Computed values

Task: estimate the r2SCAN result for YCuSn (space group P63/mmc).
Answer: width of the hyperbolic frequency range 0.15 eV and mean interband ε″ (800–2500 nm) 29

Q: What does r2SCAN give for LaAg2SnSi (space group I4mm)?
A: The imaginary part of the interband dielectric function at 0.5 eV is 9.1, the imaginary part of the interband dielectric function at 0.75 eV is 36, the imaginary part of the interband dielectric function at 1 eV is 36, the imaginary part of the interband dielectric function at 1.25 eV is 25, the imaginary part of the interband dielectric function at 1.5 eV is 18 and the imaginary part of the interband dielectric function at 2 eV is 17.

Q: What does r2SCAN give for tetragonal Sn$_3$Ni$_{12}$W (space group P4/mmm)?
A: The lightness in the CIE L*a*b* color space is 82, the a* coordinate in CIELAB color space is 1, the CIE 1976 b* coordinate is 3 and the C* value in CIELAB color space is 3.

Task: estimate the r2SCAN+SOC result for rhombohedral C60 polymer (C) (space group R$\bar{3}$m).
Answer: electronic band gap at the r2SCAN+SOC level 0.81 eV
Experimentally, C (diamond, Fd-3m) has a band gap of 5.4 eV (300 K).

Q: What does r2SCAN+U give for rhombohedral Cr$_3$MnNa$_3$O$_8$ (space group R$\bar{3}$m)?
A: The mean atomic spin moment of manganese including its induced spin density is 3 μ_B and the mean atomic spin moment of chromium including its induced spin density is 3 μ_B.

Q: What does r2SCAN give for ZrRhPtAu (space group Pmmm)?
A: The incompressibility is 215 GPa.

Task: estimate the r2SCAN+U result for rhombohedral VGaIn$_2$O$_6$ (space group R3).
Answer: valence-band separation E$_{v1}$ − E$_{v2}$ within the VBM spin channel 0.07 eV

Q: What does r2SCAN give for tetragonal SnIr$_2$Zr$_2$Li$_2$Ge (space group P$\bar{4}$m2)?
A: The distance to the convex hull is 0.0 meV atom⁻¹, the cohesive energy (E$_{coh}$) is 5.32 eV/atom, the density is 9.97 g/cm³ and the DFT+SOC formation energy is -0.824 eV/atom.

Q: What does r2SCAN give for monoclinic In$_3$Mg$_7$ (space group C2/m)?
A: The Re(ε) at 633 nm is -34 and the Im(ε) at 633 nm is 19.

Q: What does r2SCAN+U+rVV10 shifted to the HSE06 gap give for triclinic C$_{12}$H$_{24}$Ca$_2$N$_6$NiO$_{24}$ (space group P$\bar{1}$)?
A: The static refractive index n(0) is 1.65, the high-frequency dielectric constant ε$_∞$ is 2.74, the n(589 nm) is 1.68, the Δn(λ → ∞) is 0.240, the birefringence (λ = 589 nm) is 0.263 and the V$_d$ is 31.

Q: What does r2SCAN+SOC give for hexagonal Sr$_3$Ba$_3$Sb$_2$P$_4$ (space group P$\bar{6}$2m)?
A: The valence-band spin splitting is 0.00 meV and the energy separation of the spin-split conduction bands is 0.00 meV.

Task: estimate the r2SCAN result for hexagonal Ni$_3$Mo$_2$P (space group P6$_3$/mmc).
Answer: μ_Mo 0.07 μ_B and μ_Ni 0.39 μ_B

Task: estimate the r2SCAN+U shifted to the HSE06 gap result for triclinic FeSb$_4$O$_{12}$ (space group P1).
Answer: static refractive index n(0) 2.05, high-frequency dielectric constant ε$_∞$ 4.20, n(589 nm) 2.26, Δn(λ → ∞) 0.084, birefringence (λ = 589 nm) 0.216 and direct optical absorption onset E$_{onset}$ at 1 μm⁻¹ 2.22 eV

Task: estimate the r2SCAN+rVV10 result for monoclinic AlBiS (space group C2/m).
Answer: nearest-neighbour bond length d(Al–S) 2.29 Å and nearest-neighbour bond length d(Bi–Al) 2.71 Å

Q: What does r2SCAN give for monoclinic Zn$_7$Ni$_4$La$_3$ (space group C2/m)?
A: The ρλ along the worst axis is 26.8 ×10⁻¹⁶ Ω m².

Q: What does r2SCAN give for rhombohedral ZnTbPO (space group R$\bar{3}$m)?
A: The V$_{zz}$ at the O nucleus is -1.76 ×10²¹ V/m², the (V$_{xx}$ − V$_{yy}$)/V$_{zz}$ at the O site is 0.00, the size of the O NMR quadrupolar coupling C$_Q$ is 1.09 MHz and the position of the highest-frequency peak in the oxygen NQR spectrum is 0.327 MHz.

Task: estimate the HSE06 result for trigonal AgYP$_2$Se$_6$ (space group P$\bar{3}$1c).
Answer: theoretical bandgap energy 2.41 eV

Task: estimate the r2SCAN result for YCo2Ge2 (space group P4/nmm).
Answer: net magnetization 0.00 Bohr magnetons per atom

Q: What does r2SCAN give for SrPt2AlSi (space group I-4m2)?
A: The volume-specific absorption cross-section σ$_{abs}$/V of a small sphere in H₂O (400–700 nm) is 27 μm²/μm³ and the volume-specific absorption cross-section σ$_{abs}$/V of a small sphere in H₂O (700–1350 nm) is 4.1 μm²/μm³.

Task: estimate the HSE06 result for cubic CoVSi (space group F$\bar{4}$3m).
Answer: theoretical minimum vertical gap between the valence and conduction bands 2.01 eV and bandgap calculated with spin–orbit coupling (SOC) 1.51 eV

Task: estimate the r2SCAN result for rhombohedral SnZn$_8$Au$_6$ (space group R$\bar{3}$).
Answer: imaginary part of the interband dielectric function at 3 eV 12 and imaginary part of the interband dielectric function at 5 eV 3.8

Task: estimate the r2SCAN+rVV10 result for trigonal In$_3$Tl$_6$Br$_{14}$ (space group P3).
Answer: ab-plane effective electron mass 18 mₑ and electron effective mass along c 22 mₑ

Q: What does r2SCAN+U give for Sr2CoRhO6 (space group C2/m)?
A: The formation energy is -1.95 eV/atom.

Q: What does r2SCAN give for monoclinic AlAgP$_2$O$_7$ (space group P2$_1$/c)?
A: The 2p-projected electron count per O site in the occupied bands is 5.1 and the O 2p-band center vs. VBM (occupied states) is -3.89 eV.